Simulation summary

With HSE, we obtain for an Os-on-Ga substitution (Os_Ga) in wurtzite gallium mononitride (P6₃mc) (charge 0, spin 1/2, about Cs symmetry, nucleus: Ga with 4 N at 1.94 to 1.97 Å, 3.32 Å from the atom with the most spin, mean of 2 alike) a CQ(⁶⁹Ga) of 5.82 MHz, an EFG asymmetry parameter η of 0.14, a spin density integrated over the atom's Voronoi cell of 0.004 electrons, an integrated s spin density inside the atomic PAW sphere of 0.002 electrons and an integrated p spin density inside the atomic PAW sphere of 0.002 electrons.